Computed values

r2SCAN+rVV10 run on sulvanite-type copper tantalum sulfide finished: net moment = 0.00 μB per atom
r2SCAN run on orthorhombic lanthanum cuprate finished: bulk modulus = 134 GPa [expt.: bulk modulus = 135 GPa (orthorhombic, powder, neutron diffraction)]
RPBE run on AuAs₂ in #15, (100) slab, slab: large (remark: relaxed again to a volume 8% larger than its try's) finished: adsorption energy of OH by RPBE = 0.28 eV, adsorption energy of CH3 by RPBE = 0.47 eV, adsorption energy of OH less that of CH3 by RPBE = -0.19 eV
the study of doping limits (r2SCAN, against HSE06's band edges) run on wurtzite-stannite Cu₂MgSiS₄ finished: n-type doping limit below the conduction-band bottom = 1.94 eV, p-type doping limit above the valence-band top = 0.21 eV